{"compound": "Fe3CoNi8", "space_group": "Pmmm, #47", "system": "biaxially strained by -3.6% in the (001) plane", "method": "GGA-PBEsol", "DOS near EF (about ±0.4 eV) [states/eV per atom]": 0.852, "spin polarization near the Fermi level [%]": -54.00, "maximum atom-resolved spin moment [μ_B]": 2.795, "E_strain [meV/atom]": 29.66, "average in-plane normal stress (+ tensile, − compressive) [GPa]": -13.28}